## DyYCu₂O₂Se₂ (space group P4mm, No. 99)
HSE06 results
remark: 4f levels left out
calculated smallest valence-to-conduction band separation at the same k-point: 2.42 eV

## NaNiF₄ (space group P2₁/c, No. 14)
r²SCAN+U results
calculated smallest valence-to-conduction band separation at the same k-point: 1.59 eV

## Ca₂RhNbO₆ (space group P2₁/c, No. 14)
HSE06 results
calculated smallest valence-to-conduction band separation at the same k-point: 2.70 eV
calculated Eg^SOC: 2.66 eV

## Sr₆AsN₂I₃ (space group C2/m, No. 12)
HSE06 results
calculated smallest valence-to-conduction band separation at the same k-point: 2.56 eV
calculated Eg^SOC: 2.53 eV
calculated smallest same-k valence-to-conduction gap with SOC: 2.53 eV